{"formula": "Ir3In3B", "sg": "P-62m, hexagonal", "xc": "r2SCAN+rVV10", "magnetic moment [μB/atom]": 0.00}
{"formula": "Rb3AsTeS3", "sg": "Pnma, orthorhombic", "case": "(111) surface", "xc": "r²SCAN", "surface energy [J/m2]": 0.22}
{"formula": "TiGeO3", "sg": "R-3", "xc": "r2SCAN+U+rVV10", "shear modulus [GPa]": 29, "Young's modulus [GPa]": 73}
{"formula": "Zn3CoTe5", "sg": "P2_1, monoclinic", "xc": "r2SCAN+rVV10", "formation energy [eV/atom]": -0.36}
{"formula": "MgAlNbWN4", "sg": "Pmma, orthorhombic", "xc": "HSE", "theoretical least direct gap [eV]": 2.16}
{"formula": "Hf2Nb2Fe4Ge3Si4", "sg": "I4/mmm, tetragonal", "case": "double counting: fixed, kelvin: 600", "xc": "PBEsol+DMFT at 600 K with a fixed double counting", "magnetic ions' share of the states at the poorer edge of the gap by DMFT, taken as 0 if there is no gap or a wide band sets it [%]": 0.00}
{"formula": "ordered Fe2AlGe0.5Si0.5", "sg": "P1, triclinic", "case": "double counting: fixed, bands: pbesol, kelvin: 600", "xc": "PBEsol+DMFT at 600 K with a fixed double counting", "magnetic ions' share of the states at the poorer edge of the gap by DMFT, taken as 0 if there is no gap or a wide band sets it [%]": 0.00}
{"formula": "Al2Ge", "sg": "Cmcm, orthorhombic", "xc": "r²SCAN", "formation energy [eV/atom]": 0.08}